First-principles data

Calculations on the point defect Y(Ir) in fcc Ir [Fm-3m] with DFT-PBEsol (remark: this method missed its lab check) yield a principal value of the isotropic elastic dipole tensor, P (positive = expansive) of 18.1 eV.
With r2SCAN on r2SCAN+rVV10 geometries, we obtain for a surface Ru atom (bonded to O and 9 Ru, and to 2 C of the adsorbate; 0.9 Å below the adsorbate-free surface's top heavy atom; one of 3 alike) beside intact adsorbed benzene on 0.25 ML O(hcp)/Ru(0001)-(2×2) (surface concentration Γ = 0.99 nm⁻²) a ground-state QTAIM charge of Ru of 0.28 e and a Ru Bader charge (core-hole state, incl. hole charge) of -0.03 e.